First-principles data

Zn3AsAt3 [Pm] by r2SCAN+rVV10 shifted to the HSE06 gap -> refractive index extrapolated to infinite wavelength 2.57, optical permittivity ε_opt 6.59, n(589 nm) 2.88, birefringence in the long-wavelength limit 0.036, optical anisotropy Δn (589 nm) 0.069, direct absorption onset at α = 1 μm⁻¹ 1.92 eV
Ca5PdPt4 [P4/mmm] by r2SCAN -> Pd 4d electron count per atom (filled states) 9.7, normalized first moment of the occupied Pd 4d projected density of states about EF -2.56 eV, Pt 5d electron count per atom (filled states) 9.5, normalized first moment of the occupied Pt 5d projected density of states about EF -2.49 eV
ordered YSe1.75S0.25 [P1] by r2SCAN shifted to the HSE06 gap -> refractive index n at 11° from [010] (λ = 589 nm) 4.35, refractive index at 3° from [001] at a wavelength of 589 nm 3.13, n (λ = 589 nm, E at 11° to a) 4.53
CeZn [Pm-3m] by r2SCAN -> volume-normalized absorption cross section of a small nanosphere in water (400–700 nm) 19 μm²/μm³, volume-normalized absorption cross section of a small nanosphere in water (700–1350 nm) 5.0 μm²/μm³
MgAu7Ga2Bi2 [C2/m] by r2SCAN -> computed band gap Eg 0.00 eV
BaGaN [Pmma] by r2SCAN+rVV10 -> volume-normalized absorption cross section of a small nanosphere in water (400–700 nm) 13 μm²/μm³, volume-normalized absorption cross section of a small nanosphere in water (700–1350 nm) 8.6 μm²/μm³
Na2NdBiTe4 [P2/m] by r2SCAN+rVV10 -> electron effective mass for density of states calculations 0.45 mₑ, 300 K effective density of conduction-band states NC 7.7e+18 cm⁻³, CB1–CB2 separation 0.45 eV, hole effective mass mh* 0.60 mₑ, density-of-states mass md* for holes 0.99 mₑ, valence-band effective DOS at 300 K 2.5e+19 cm⁻³
CuMnScSe3 [P21/m] by r2SCAN (remark: elastically unstable) -> elastic constant C44 11.0 GPa, elastic constant C55 30.9 GPa, elastic constant C66 -0.7 GPa, elastic constant C15 -0.8 GPa, elastic constant C25 -0.2 GPa, elastic constant C35 -1.4 GPa
YAu8Al4 [I4/mmm] by r2SCAN -> avg. Bader charge (Y) 1.89 e, avg. Bader charge (Au) -1.16 e, avg. Bader charge (Al) 1.86 e
Pt2RhSb [P4/mmm] by r2SCAN -> interband ε2 at 0.5 eV 26, interband ε2 at 0.75 eV 27, interband ε2 at 1 eV 18, interband ε2 at 1.25 eV 15, interband ε2 at 1.5 eV 22, interband ε2 at 2 eV 40
Ta2Mo3 [R-3m] by r2SCAN -> interband ε2 at 3 eV 25, interband ε2 at 5 eV 20
BaAg2SiTe2Se2 [C2] by r2SCAN+rVV10 -> elastic constant C11 62.6 GPa, elastic constant C12 28.2 GPa, elastic constant C13 30.9 GPa, elastic constant C22 41.7 GPa, elastic constant C23 33.9 GPa, elastic constant C33 64.0 GPa
AcFeO3 [Imma] by r2SCAN+U -> computed minimum vertical gap between the valence and conduction bands 2.79 eV, computed band-gap energy (incl. SOC) 2.75 eV
TlPHSe3 [C2/m] by r2SCAN+rVV10 -> energy above the convex hull 13 meV per atom, atomisation energy per atom 2.93 eV/atom, density 5.39 g/cm3, formation energy with SOC -0.177 eV/atom
HoMo6Se8 [R-3] by r2SCAN -> avg. Bader charge (Ho) 1.93 e, avg. Bader charge (Mo) 0.82 e, avg. Bader charge (Se) -0.85 e
SrSn2 [Fd-3m] by r2SCAN -> density of states at the Fermi level 0.30 per eV per atom
PuH2Cl [R-3m] by HSE06 -> computed minimum vertical gap between the valence and conduction bands 3.31 eV
Ba4Ag3 [R-3m] by r2SCAN -> ε1 at 633 nm -1.2, dielectric loss factor ε″ at 633 nm wavelength 3.3
BiIn3S4 [Cc] by r2SCAN+rVV10 -> electron effective mass for density of states calculations 0.25 mₑ, 300 K effective density of conduction-band states NC 3.1e+18 cm⁻³, CB1–CB2 separation 1.27 eV, hole effective mass mh* 1.7 mₑ, density-of-states mass md* for holes 3.3 mₑ, valence-band effective DOS at 300 K 1.5e+20 cm⁻³
PdAu4Zn [C2/m] by r2SCAN -> interband ε2 at 3 eV 9.3, interband ε2 at 5 eV 5.3
Sr2AlSbSe5 [Cmc21], 121Sb nuclear gamma resonance (NGR) spectrum by r2SCAN+rVV10 -> δ(Sb) relative to InSb -7.52 mm/s, eQV_zz(Sb) 4.96 mm/s, principal EFG component Vzz at the Sb site -11.3 ×10²¹ V/m², Sb-site field-gradient asymmetry parameter 0.07
Sr2Au2Sb [C2/m] by r2SCAN+rVV10 -> interband ε2 at 0.5 eV 14, interband ε2 at 0.75 eV 11, interband ε2 at 1 eV 10, interband ε2 at 1.25 eV 16, interband ε2 at 1.5 eV 14, interband ε2 at 2 eV 13
La3Co2Ga3 [C2/m] by r2SCAN -> elastic constant C11 111 GPa, elastic constant C12 53.4 GPa, elastic constant C13 16.7 GPa, elastic constant C22 147 GPa, elastic constant C23 46.8 GPa, elastic constant C33 122 GPa
Y6BiSb3Te2 [C2/m] by r2SCAN+rVV10 -> DOS at the Fermi level (SOC included) 0.32 per eV per atom
NiCr2Se4 [C2/m] by r2SCAN -> effective mass of electrons 1.20 mₑ
YMnO3 (yttrium manganate) [P63cm] by r2SCAN+U -> mean Bader basin volume V_Bader of Y 11.9 Å³, mean Bader basin volume V_Bader of Mn 9.3 Å³, mean Bader basin volume V_Bader of O 13.7 Å³
ScTaPt2Sn2 [Pmn21] by r2SCAN -> splitting of the top two valence bands 0.16 eV
YNb4N6 [Cmcm] by r2SCAN -> ρλ along the worst axis 135 ×10⁻¹⁶ Ω m²
C4H14Cl2N2O [C2/c] by r2SCAN+rVV10 -> N 2p electron count per atom (filled states) 3.6, centroid of the occupied N 2p PDOS (E_VBM = 0) -6.98 eV, Cl 3p electron count per atom (filled states) 5.7, centroid of the occupied Cl 3p PDOS (E_VBM = 0) -0.37 eV
CoRhGa2 [Fm-3m] by r2SCAN -> density of states at the Fermi level 0.25 per eV per atom
ZrCuSi2 [P4/nmm] by r2SCAN -> density of states at the Fermi level 0.36 per eV per atom
In2Sn3S7 [P21/m] by r2SCAN -> avg. Bader charge (In) 1.43 e, avg. Bader charge (Sn) 1.30 e, avg. Bader charge (S) -0.97 e